Compound & Case & Method & Remark & Result \\
\hline
amorphous SiO$_{2}$ surface model (OH coverage = 4.1 nm⁻²) & band of the bend of OH bonded to Si (the highest in wavenumber of 3 such; one mode per cell) at the reacting site before the step O-H* + SiMe3(NC4H8) → O-SiMe2(NC4H8)* + CH4, 1.5 nm² supercell & GGA-PBEsol & not checked against measurements; one small patch, and a learned potential made the glass; rough, from few k-points & per-cell infrared absorption intensity summed over x and y in the surface plane 210 km/mol \\
(0001)-oriented β-Si$_{3}$N$_{4}$ with 6.0 NH$_{2}$ and 6.0 NH surface species per nm² & band of the Si-N stretch of NH2 bonded to Si (the higher in wavenumber of 2 such; 2 modes per cell) at the reacting site after the step N-H* + Hf(NEtMe)4 → N-Hf(NEtMe)3* + HNEtMe, 1.5 nm² supercell & GGA-PBEsol & not checked against measurements; the product may have lower forms; rough, from few k-points & per-cell infrared absorption intensity summed over x and y in the surface plane 260 km/mol \\
2×1-reconstructed (100) face of silicon with one hydrogen atom chemisorbed on every dimer atom & band of the bend of SiH bonded to three Si (the lower in wavenumber of 2 such; 7 modes per cell) at the reacting site after the step Si-H* + Ir(acac)3 → Si-Ir(acac)2* + Hacac, 1.2 nm² supercell & GGA-PBEsol & not checked against measurements; the product may have lower forms & IR band intensity per simulation cell (electric field along the surface normal) 0.8 km/mol \\
pristine anatase TiO$_{2}$(101) surface & band of the Mo-O stretch of O bonded to Mo and two Ti (mixed with the symmetric Mo-O stretch of O bonded to Mo and Ti; one mode per cell) at the reacting site after the step MoO2Cl* → MoO2* + Cl* (earlier: MoO2Cl2 dissociates at its bond to Cl), 1.2 nm² supercell & GGA-PBEsol & not checked against measurements; the product may have lower forms; less sure, as it couples to atoms that were held & IR band intensity per simulation cell (electric field along the surface normal) 23 km/mol \\
Ge(110) with adsorbed H covering the rest of the surface & band of the scissor of AsH2 bonded to Ge (one mode per cell) at the reacting site after the step AsH3(g) → AsH2* + H* (at two bonded surface atoms (bare Ge and bare Ge)), 1.4 nm² supercell & rev-vdW-DF2 & not checked against measurements; the product may have lower forms & IR band intensity per simulation cell (electric field along the surface normal) 0.0 km/mol \\
α-Al$_{2}$O$_{3}$(0001) (hydroxylated, bridging OH: 15.3 nm⁻²) & band of the symmetric Mo-O stretch of O bonded to two Al and Mo (mixed with the skeletal bend at Al bonded to six O; bend of OH bonded to two Al; one mode per cell) at the reacting site before the step O-H* + (O)2MoF4* → (O)3MoF3* + HF (earlier: MoF6 binds at O-H and loses F as HF, then the grafted group loses F as HF to another O-H), 1.4 nm² supercell & r2SCAN+rVV10 & not checked against measurements & IR band intensity per simulation cell (electric field along the surface normal) 69 km/mol \\
bare Mo(110) & band of the C-H stretch of CH3 bonded to three Mo (one mode per cell) at the reacting site after the step GaMe3 → GaMe2* + Me*, 1.1 nm² cell & GGA-PBEsol & not checked against measurements; the product may have lower forms & IR band intensity per simulation cell (electric field along the surface normal) 0.0 km/mol \\
amorphous InGaZnO$_{4}$ surface model (OH coverage = 6.9 nm⁻²) & band of the O-H stretch of weakly hydrogen-bonded OH bonded to two Zn (one mode per cell) at the reacting site after the step O-H* + O-MoO2Cl* → (O)2MoO2* + HCl (earlier: MoO2Cl2 binds at O-H and loses Cl as HCl), 1.2 nm² supercell & GGA-PBEsol & not checked against measurements; one small patch, and a learned potential made the glass; the product may have lower forms; rough, from few k-points & per-cell infrared absorption intensity summed over x and y in the surface plane 130 km/mol \\
amorphous HfO$_{2}$ surface model (OH coverage = 6.7 nm⁻²) & band of the O-H stretch of weakly hydrogen-bonded OH bonded to two Hf (the higher in wavenumber of 2 such; 2 modes per cell) at the reacting site after the step O-H* + HfCl4 → O-HfCl3* + HCl, 1.2 nm² supercell & rev-vdW-DF2 & not checked against measurements; one small patch, and a learned potential made the glass; the product may have lower forms & IR band intensity per simulation cell (electric field along the surface normal) 50 km/mol \\
Ru(0001) covered by a quarter monolayer of hcp-hollow O in a (2×2) structure & band of the symmetric Ru-O stretch of O bonded to three Ru and Ti (the lower in wavenumber of 2 such; one mode per cell) at the reacting site after the step TiCl4 → TiCl3* + Cl*, 1.0 nm² supercell & rev-vdW-DF2 & not checked against measurements; the product may have lower forms & IR band intensity per simulation cell (electric field along the surface normal) 1.5 km/mol \\
pristine W(110) & band of the C-C stretch of CH bonded to two C and W (mixed with the bend of CH bonded to two C and three W; the lower in wavenumber of 2 such; 2 modes per cell) at the reacting site after the step RuCp2 → Ru(C5H5)* + C5H5*, 1.1 nm² supercell & r2SCAN+rVV10 & not checked against measurements; the product may have lower forms & IR band intensity per simulation cell (electric field along the surface normal) 2.5 km/mol \\
pristine Ir(111) & band of the C-H stretch of CH bonded to two C and Ru (the lower in wavenumber of 2 such; one mode per cell) at the reacting site after the step Ru(EtCp)2 → C14H17Ru* + H* (Ru(EtCp)2 dissociates at a C-H bond of an ethyl's CH3), 1.0 nm² supercell & r2SCAN+rVV10 & not checked against measurements; the product may have lower forms & IR band intensity per simulation cell (electric field along the surface normal) 0.3 km/mol \\